formula & space group & case & method & remark & result \\
\hline
Cu & Fm-3m & cleavage through a sheet of Rh on Cu sites in the (111) plane, 4.52 Rh per nm² or 1 per 4 primitive cells of the plane, neutral cell, cut between atomic planes 2.06 Å apart & RPBE on rescaled r²SCAN geometries & the same calculation in r2SCAN missed its lab check & change in relaxed work of separation per Rh atom (bulk-to-surface segregation energy, negative if embrittling) 0.22 eV; relaxed (W$_{sep}$ − W$_{sep}$,pure)/W$_{sep}$,pure 6.8 % \\
free-standing HfO$_2$ slab (parent phase: antipolar orthorhombic Pbca, orientation: (100), cation layers: 6) & - & orientation given for a 10.0 × 5.2 × 5.0 Å bulk cell, top and bottom each with 1 × (O exchanged for 2 F) per 26 Å² & one-shot HSE06 on r²SCAN+rVV10 orbitals and geometries & not checked against measurements; the k-mesh can miss a band edge & average ionization potential of the two surfaces 9.83 eV; mean electron affinity of the two faces 3.71 eV; theoretical E$_g$ (counting any surface states) 6.12 eV \\
electron-impact fragmentation of Sn(GeH$_3$)Cl$_3$ gas into the anion SnCl$_3$⁻ and the cation GeH$_3$⁺ & - & - & PBE0-D3(BJ)//ωB97X-D3(BJ) & not checked against measurements & thermodynamic energy threshold E$_{thr}$ at 0 K 6.63 eV \\
dissociation of TaH$_2$F$_3$⁻ into TaHF$_3$ and H⁻ in the gas phase & - & - & ωB97M-V//ωB97X-D3(BJ) & not checked against measurements & energy change on dissociation at 0 K 3.39 eV \\